First-principles data

According to TPSS, N substituting for O (N_{O}) (site 3 of 3) in Y2ZrO5 [C2/c, #15] (1 out of 20) (remark: doubtful: it includes the strain energy of another functional's geometry) has a substitution energy of 5.3 eV.

At the HSE06 hybrid DFT level, Cd substituting for Sn (Cd_{Sn}) in A15 Ta3Sn (1 out of 8) shows a substitution energy of 1.8 eV.